Relaxed structures from a DFT study of Te on Si's site at the 90° Shockley partial in Si (Fd-3m)

They can include metastable forms and reference structures, such as a clean host or a free molecule. Learned potentials proposed many of the starting structures, and made any amorphous part.

The defect in the dipole's cell (Si575Te), relaxed in r2SCAN:
576
Lattice="18.8433 -18.9121 -0.0004 21.0148 18.9121 -0.0003 0 0 15.3992" pbc="T T T"
Si 16.458 -12.99 0.039
Si 23.085 -12.993 0.043
Si 18.673 -12.203 0.035
Si 25.256 -12.159 0.039
Si 11.927 -9.856 0.027
Si 7.477 -6.662 0.045
Si 9.706 -5.791 0.043
Si 30.709 5.784 0.039
Si 32.943 6.654 0.041
Si 26.255 9.055 0.001
Si 28.496 9.849 0.026
Si 15.167 12.177 0.026
Si 21.757 12.21 0.032
Si 17.342 13.004 0.031
Si 23.972 12.997 0.043
Si 21.013 -16.153 0.093
Si 16.56 -15.349 0.076
Si 9.697 -3.374 0.064
Si 31.741 -2.867 0.098
Si 5.073 -2.75 0.102
Si 35.363 2.76 0.087
Si 8.65 2.899 0.127
Si 30.703 3.364 0.06
Si 4.345 3.567 0.097
Si 17.248 15.357 0.081
Si 23.877 15.357 0.083
Si 19.425 16.162 0.083
Si 37.949 -0.393 0.155
Si 2.493 0.403 0.179
Si 35.687 0.402 0.204
Si 4.748 -0.393 0.252
Si 31.217 -0.595 0.409
Si 9.097 0.621 0.527
Si 11.362 0.631 1.424
Si 28.99 -0.598 1.501
Si 15.736 -0.395 1.698
Si 26.415 -3.59 1.832
Si 13.146 -3.475 1.824
Si 19.885 -3.544 1.842
Si 28.627 -2.896 1.814
Si 15.445 -2.741 1.824
Si 22.116 -2.738 1.841
Si 22.35 -0.385 1.806
Si 17.995 0.396 1.769
Si 24.585 0.415 1.783
Si 18.28 2.745 1.823
Si 24.947 2.755 1.849
Si 11.777 2.913 1.785
Si 13.991 3.599 1.806
Si 20.515 3.55 1.841
Si 14.053 5.938 1.846
Si 15.292 -9.842 1.925
Si 21.944 -9.845 1.92
Si 28.519 -9.797 1.872
Si 17.522 -9.057 1.917
Si 24.139 -9.039 1.914
Si 30.734 -6.79 1.871
Si 17.552 -6.694 1.879
Si 24.155 -6.696 1.878
Si 13.083 -5.856 1.878
Si 19.783 -5.903 1.876
Si 26.36 -5.927 1.86
Si 27.248 3.497 1.861
Si 20.629 5.909 1.872
Si 27.327 5.871 1.897
Si 16.258 6.707 1.866
Si 22.862 6.7 1.884
Si 9.688 6.799 1.864
Si 16.281 9.051 1.901
Si 22.899 9.062 1.918
Si 11.903 9.808 1.872
Si 25.131 9.846 1.93
Si 18.478 9.855 1.913
Si 17.7 -16.143 2.007
Si 19.897 -15.349 2.008
Si 13.089 -13.022 1.97
Si 19.789 -12.994 1.965
Si 15.317 -12.213 1.958
Si 21.986 -12.199 1.962
Si 10.813 -9.029 1.953
Si 10.826 -6.624 1.956
Si 32.908 -5.968 1.951
Si 6.322 -5.89 1.975
Si 32.846 -3.633 2.005
Si 6.251 -3.518 2.012
Si 34.982 -2.756 2.007
Si 8.47 -2.65 2.024
Si 31.949 2.65 2.005
Si 5.445 2.768 2.031
Si 34.174 3.517 1.999
Si 7.572 3.662 2.039
Si 7.51 5.993 1.969
Si 29.591 6.624 1.955
Si 29.609 9.029 1.954
Si 18.442 12.21 1.951
Si 25.11 12.216 1.962
Si 20.641 13.003 1.961
Si 20.54 15.359 2.001
Si 22.738 16.151 2.013
Si 1.417 -0.401 2.091
Si 34.599 -0.411 2.141
Si 39.021 0.409 2.076
Si 5.821 0.422 2.197
Si 32.297 0.296 2.278
Si 8.096 -0.312 2.385
Si 12.371 -0.304 3.421
Si 28.013 0.313 3.498
Si 25.72 -0.393 3.647
Si 14.662 0.408 3.598
Si 25.411 -2.739 3.749
Si 12.024 -2.646 3.741
Si 19.056 -0.398 3.711
Si 21.301 0.413 3.733
Si 14.994 2.752 3.724
Si 10.775 3.76 3.736
Si 18.638 -9.842 3.846
Si 25.225 -9.823 3.842
Si 14.167 -9.05 3.846
Si 20.852 -9.048 3.84
Si 27.421 -9.048 3.799
Si 14.194 -6.669 3.808
Si 20.879 -6.69 3.804
Si 27.42 -6.729 3.786
Si 29.639 -6.05 3.783
Si 16.447 -5.903 3.799
Si 23.093 -5.887 3.799
Si 29.641 -3.746 3.753
Si 16.544 -3.54 3.757
Si 23.191 -3.531 3.766
Si 18.802 -2.751 3.763
Si 28.385 2.656 3.765
Si 21.596 2.762 3.768
Si 17.216 3.541 3.75
Si 23.857 3.553 3.778
Si 17.322 5.898 3.787
Si 23.965 5.914 3.81
Si 10.78 6.065 3.777
Si 12.999 6.742 3.776
Si 19.538 6.699 3.8
Si 26.219 6.682 3.825
Si 13.002 9.062 3.798
Si 19.572 9.057 3.833
Si 15.197 9.84 3.829
Si 21.788 9.849 3.846
Si 21.018 -16.151 3.938
Si 16.56 -15.349 3.923
Si 16.459 -12.989 3.887
Si 23.088 -12.99 3.892
Si 18.674 -12.202 3.884
Si 25.259 -12.156 3.888
Si 11.929 -9.852 3.877
Si 7.476 -6.658 3.897
Si 9.706 -5.789 3.893
Si 9.697 -3.373 3.915
Si 31.77 -2.88 3.948
Si 5.075 -2.751 3.948
Si 35.362 2.756 3.93
Si 30.723 3.374 3.9
Si 4.348 3.57 3.945
Si 30.717 5.791 3.888
Si 32.948 6.661 3.89
Si 26.253 9.06 3.855
Si 28.494 9.856 3.879
Si 15.167 12.175 3.867
Si 21.759 12.209 3.879
Si 17.342 13.004 3.879
Si 23.974 12.996 3.891
Si 17.246 15.356 3.922
Si 23.88 15.355 3.929
Si 19.424 16.162 3.93
Si 37.949 -0.393 4.002
Si 2.507 0.406 4.012
Si 35.684 0.399 4.042
Si 8.649 2.898 3.977
Si 4.757 -0.393 4.093
Si 31.319 -0.599 4.313
Si 9.094 0.62 4.379
Si 29.076 -0.607 5.335
Si 11.359 0.63 5.275
Si 15.731 -0.394 5.551
Si 22.406 -0.384 5.638
Si 17.987 0.399 5.625
Si 24.672 0.405 5.601
Si 11.776 2.912 5.636
Si 28.52 -9.794 5.721
Si 30.736 -6.781 5.718
Si 17.557 -6.69 5.728
Si 24.164 -6.689 5.727
Si 13.082 -5.854 5.728
Si 19.79 -5.899 5.724
Si 26.369 -5.918 5.707
Si 26.432 -3.579 5.677
Si 13.145 -3.474 5.675
Si 19.895 -3.54 5.69
Si 28.649 -2.891 5.657
Si 15.443 -2.741 5.675
Si 22.131 -2.733 5.688
Si 18.278 2.747 5.675
Si 24.969 2.751 5.693
Si 27.272 3.482 5.701
Si 13.989 3.6 5.657
Si 20.514 3.553 5.694
Si 14.052 5.939 5.698
Si 20.627 5.912 5.725
Si 27.337 5.862 5.742
Si 16.258 6.706 5.715
Si 22.861 6.702 5.738
Si 9.688 6.802 5.714
Si 16.282 9.049 5.749
Si 11.903 9.815 5.72
Si 17.712 -16.138 5.849
Si 13.097 -13.015 5.818
Si 19.795 -12.989 5.813
Si 15.324 -12.207 5.807
Si 21.991 -12.194 5.81
Si 15.296 -9.837 5.774
Si 21.95 -9.84 5.769
Si 17.527 -9.053 5.766
Si 10.814 -9.026 5.803
Si 24.145 -9.033 5.763
Si 10.826 -6.622 5.806
Si 32.918 -5.98 5.799
Si 6.321 -5.889 5.828
Si 32.866 -3.649 5.85
Si 34.189 3.526 5.844
Si 7.51 5.995 5.819
Si 29.596 6.63 5.801
Si 29.61 9.033 5.803
Si 22.898 9.064 5.77
Si 25.13 9.847 5.784
Si 18.479 9.852 5.761
Si 18.447 12.205 5.794
Si 25.109 12.217 5.814
Si 20.646 13 5.807
Si 20.548 15.355 5.842
Si 19.906 -15.344 5.854
Si 6.249 -3.516 5.864
Si 34.997 -2.757 5.857
Si 8.469 -2.65 5.875
Si 1.446 -0.399 5.924
Si 39.068 0.418 5.894
Si 31.966 2.662 5.852
Si 5.444 2.769 5.881
Si 7.57 3.663 5.889
Si 22.744 16.151 5.857
Si 34.641 -0.408 6.001
Si 5.814 0.422 6.048
Si 8.091 -0.312 6.237
Si 32.354 0.322 6.164
Si 12.367 -0.304 7.272
Si 28.079 0.308 7.362
Si 14.657 0.408 7.449
Si 25.769 -0.391 7.499
Si 27.423 -9.043 7.649
Si 27.424 -6.722 7.636
Si 29.643 -6.041 7.634
Si 16.45 -5.9 7.647
Si 23.1 -5.881 7.647
Si 29.651 -3.736 7.607
Si 16.548 -3.538 7.605
Si 23.204 -3.524 7.614
Si 18.808 -2.749 7.609
Si 25.428 -2.733 7.598
Si 12.022 -2.647 7.591
Si 19.075 -0.398 7.55
Si 21.331 0.409 7.565
Si 28.405 2.657 7.616
Si 14.993 2.751 7.574
Si 21.606 2.76 7.613
Si 17.214 3.543 7.601
Si 23.87 3.545 7.623
Si 10.774 3.761 7.586
Si 17.321 5.9 7.638
Si 10.78 6.066 7.627
Si 12.997 6.748 7.628
Si 12.999 9.07 7.649
Si 16.47 -12.98 7.735
Si 23.088 -12.989 7.742
Si 18.683 -12.195 7.732
Si 25.259 -12.154 7.738
Si 11.932 -9.846 7.725
Si 18.644 -9.836 7.695
Si 25.227 -9.82 7.692
Si 14.171 -9.046 7.695
Si 20.857 -9.043 7.689
Si 7.476 -6.659 7.748
Si 14.197 -6.666 7.657
Si 20.886 -6.685 7.653
Si 9.705 -5.79 7.744
Si 30.738 3.393 7.74
Si 30.724 5.804 7.734
Si 23.97 5.908 7.657
Si 19.536 6.702 7.652
Si 26.227 6.671 7.672
Si 32.957 6.669 7.738
Si 19.571 9.06 7.685
Si 26.256 9.052 7.704
Si 15.201 9.833 7.679
Si 21.786 9.852 7.698
Si 28.495 9.853 7.73
Si 15.177 12.165 7.713
Si 21.757 12.211 7.731
Si 17.353 12.993 7.725
Si 23.972 12.999 7.743
Si 21.016 -16.15 7.789
Si 16.58 -15.338 7.768
Si 9.695 -3.374 7.765
Si 31.788 -2.882 7.781
Si 5.073 -2.749 7.8
Si 38.033 -0.388 7.819
Si 35.812 0.426 7.833
Si 35.388 2.771 7.772
Si 8.648 2.899 7.827
Si 4.347 3.57 7.795
Si 17.268 15.343 7.758
Si 23.877 15.358 7.78
Si 19.443 16.159 7.772
Si 4.75 -0.392 7.948
Si 2.496 0.405 7.869
Si 31.347 -0.603 8.142
Si 9.09 0.621 8.229
Si 11.356 0.63 9.126
Si 29.095 -0.577 9.262
Si 15.736 -0.395 9.396
Si 24.685 0.397 9.449
Si 26.439 -3.57 9.532
Si 13.146 -3.474 9.524
Si 19.898 -3.538 9.537
Si 28.657 -2.87 9.509
Si 15.444 -2.741 9.523
Si 22.134 -2.733 9.535
Si 22.414 -0.384 9.483
Si 17.995 0.397 9.464
Si 18.281 2.746 9.521
Si 24.975 2.744 9.542
Si 11.775 2.912 9.486
Si 13.988 3.6 9.506
Si 20.517 3.551 9.538
Si 14.052 5.939 9.546
Si 15.302 -9.829 9.623
Si 21.95 -9.839 9.62
Si 28.521 -9.791 9.571
Si 17.532 -9.048 9.615
Si 24.146 -9.03 9.612
Si 30.731 -6.766 9.575
Si 17.56 -6.687 9.577
Si 24.166 -6.685 9.577
Si 32.927 -5.994 9.646
Si 13.083 -5.855 9.578
Si 19.792 -5.896 9.573
Si 26.373 -5.911 9.558
Si 27.28 3.469 9.554
Si 20.629 5.91 9.572
Si 27.341 5.852 9.593
Si 16.257 6.707 9.568
Si 22.863 6.7 9.584
Si 9.688 6.804 9.563
Si 16.281 9.052 9.604
Si 22.898 9.063 9.618
Si 11.902 9.825 9.574
Si 25.131 9.846 9.631
Si 18.479 9.854 9.614
Si 17.709 -16.138 9.704
Si 19.904 -15.345 9.707
Si 13.113 -12.996 9.666
Si 19.794 -12.989 9.665
Si 15.337 -12.196 9.655
Si 21.99 -12.194 9.661
Si 10.815 -9.028 9.653
Si 10.827 -6.623 9.656
Si 6.32 -5.889 9.678
Si 32.898 -3.662 9.666
Si 6.248 -3.516 9.714
Si 35.032 -2.773 9.693
Si 8.467 -2.65 9.726
Si 32.668 0.406 9.719
Si 32.01 2.695 9.67
Si 5.443 2.77 9.732
Si 34.221 3.552 9.688
Si 7.57 3.664 9.74
Si 7.51 5.996 9.669
Si 29.599 6.621 9.653
Si 29.612 9.028 9.655
Si 18.447 12.207 9.65
Si 25.108 12.217 9.663
Si 20.645 13.003 9.661
Si 20.546 15.359 9.699
Si 22.742 16.153 9.712
Si 1.434 -0.397 9.79
Si 34.838 -0.413 9.772
Si 39.049 0.416 9.769
Si 5.811 0.422 9.901
Si 8.089 -0.311 10.088
Si 12.371 -0.304 11.12
Si 28.036 0.285 11.291
Si 14.662 0.407 11.295
Si 12.023 -2.647 11.44
Si 19.07 -0.398 11.394
Si 25.746 -0.401 11.37
Si 21.322 0.409 11.404
Si 14.995 2.751 11.422
Si 17.216 3.541 11.449
Si 10.774 3.761 11.436
Si 18.64 -9.839 11.546
Si 25.225 -9.821 11.542
Si 14.169 -9.05 11.545
Si 20.854 -9.047 11.54
Si 27.422 -9.044 11.499
Si 14.196 -6.669 11.507
Si 20.881 -6.689 11.502
Si 27.415 -6.723 11.49
Si 29.632 -6.03 11.496
Si 16.449 -5.902 11.497
Si 23.094 -5.885 11.498
Si 29.602 -3.715 11.483
Si 16.547 -3.539 11.454
Si 23.198 -3.529 11.464
Si 18.807 -2.75 11.456
Si 25.421 -2.743 11.456
Si 28.391 2.636 11.479
Si 21.603 2.76 11.459
Si 23.866 3.545 11.467
Si 17.323 5.898 11.487
Si 23.969 5.908 11.504
Si 10.78 6.066 11.476
Si 12.998 6.746 11.475
Si 19.538 6.7 11.5
Si 26.225 6.672 11.517
Si 13.001 9.067 11.496
Si 19.572 9.058 11.535
Si 15.199 9.839 11.534
Si 21.787 9.851 11.547
Si 21.014 -16.15 11.642
Si 16.571 -15.344 11.623
Si 16.465 -12.984 11.588
Si 23.087 -12.99 11.593
Si 18.679 -12.198 11.584
Si 25.258 -12.154 11.588
Si 11.93 -9.853 11.576
Si 7.476 -6.66 11.597
Si 9.705 -5.79 11.593
Si 9.696 -3.374 11.615
Si 31.802 -3.046 11.622
Si 35.374 2.77 11.63
Si 30.734 3.345 11.587
Si 4.346 3.57 11.646
Si 30.727 5.774 11.579
Si 32.955 6.658 11.588
Si 26.255 9.053 11.551
Si 28.495 9.852 11.578
Si 15.172 12.174 11.577
Si 21.757 12.211 11.582
Si 17.349 12.999 11.582
Si 23.972 12.998 11.593
Si 17.262 15.35 11.627
Si 23.877 15.358 11.632
Si 19.436 16.165 11.631
Si 5.072 -2.749 11.652
Si 37.989 -0.386 11.704
Si 2.494 0.405 11.728
Si 35.745 0.42 11.743
Si 8.649 2.899 11.677
Te 31.339 -0.503 11.78
Si 4.748 -0.392 11.802
Si 9.092 0.621 12.079
Si 11.359 0.63 12.975
Si 15.737 -0.395 13.245
Si 28.889 -0.571 13.301
Si 22.382 -0.383 13.33
Si 17.997 0.396 13.313
Si 24.634 0.404 13.294
Si 11.776 2.912 13.334
Si 28.519 -9.793 13.421
Si 30.73 -6.779 13.422
Si 17.556 -6.692 13.427
Si 24.147 -6.704 13.429
Si 13.083 -5.856 13.427
Si 19.787 -5.9 13.423
Si 26.348 -5.937 13.414
Si 26.406 -3.606 13.391
Si 13.146 -3.475 13.373
Si 19.892 -3.541 13.387
Si 28.599 -2.874 13.405
Si 15.445 -2.741 13.372
Si 22.126 -2.735 13.384
Si 18.281 2.745 13.371
Si 24.959 2.747 13.391
Si 27.263 3.48 13.399
Si 13.99 3.599 13.355
Si 20.517 3.55 13.387
Si 14.053 5.938 13.395
Si 20.629 5.909 13.421
Si 27.334 5.858 13.439
Si 16.258 6.706 13.417
Si 22.863 6.699 13.432
Si 9.687 6.802 13.413
Si 11.903 9.815 13.419
Si 13.096 -13.016 13.52
Si 19.789 -12.994 13.516
Si 15.323 -12.209 13.508
Si 21.985 -12.201 13.512
Si 15.295 -9.839 13.474
Si 21.942 -9.849 13.47
Si 17.526 -9.054 13.466
Si 10.814 -9.031 13.502
Si 24.135 -9.044 13.463
Si 10.826 -6.625 13.505
Si 32.911 -5.975 13.504
Si 6.321 -5.889 13.527
Si 34.19 3.526 13.548
Si 7.509 5.995 13.519
Si 29.598 6.611 13.496
Si 29.612 9.021 13.5
Si 16.281 9.051 13.454
Si 22.898 9.062 13.467
Si 25.131 9.845 13.479
Si 18.479 9.854 13.464
Si 18.445 12.208 13.504
Si 25.109 12.216 13.513
Si 20.643 13.003 13.512
Si 17.703 -16.141 13.559
Si 19.899 -15.349 13.559
Si 32.873 -3.636 13.592
Si 6.249 -3.516 13.564
Si 35.005 -2.754 13.555
Si 8.468 -2.65 13.575
Si 1.426 -0.399 13.646
Si 39.036 0.413 13.634
Si 31.958 2.684 13.561
Si 5.443 2.769 13.582
Si 7.57 3.663 13.589
Si 20.542 15.359 13.553
Si 22.739 16.152 13.564
Si 34.654 -0.405 13.67
Si 5.813 0.422 13.751
Si 8.091 -0.311 13.937
Si 32.391 0.362 13.941
Si 12.373 -0.304 14.969
Si 14.665 0.407 15.145
Si 19.064 -0.399 15.249
Si 25.607 -0.395 15.248
Si 27.833 0.343 15.152
Si 27.412 -6.736 15.338
Si 29.631 -6.062 15.342
Si 16.448 -5.904 15.347
Si 23.084 -5.892 15.35
Si 29.625 -3.763 15.313
Si 16.545 -3.54 15.304
Si 23.177 -3.538 15.318
Si 18.805 -2.752 15.308
Si 25.392 -2.749 15.306
Si 12.024 -2.647 15.29
Si 21.313 0.409 15.263
Si 28.35 2.66 15.335
Si 14.995 2.751 15.272
Si 21.599 2.76 15.312
Si 17.217 3.54 15.299
Si 23.86 3.548 15.319
Si 10.775 3.761 15.285
Si 17.323 5.897 15.337
Si 10.781 6.066 15.325
Si 12.999 6.744 15.324
Si 19.538 6.7 15.35
Si 13.001 9.064 15.345
Si 18.635 -9.844 15.396
Si 25.221 -9.827 15.392
Si 14.166 -9.053 15.395
Si 20.849 -9.052 15.39
Si 27.418 -9.053 15.35
Si 14.194 -6.671 15.357
Si 20.873 -6.694 15.354
Si 23.967 5.91 15.355
Si 26.222 6.676 15.367
Si 19.572 9.058 15.385
Si 15.197 9.841 15.381
Si 21.787 9.85 15.396
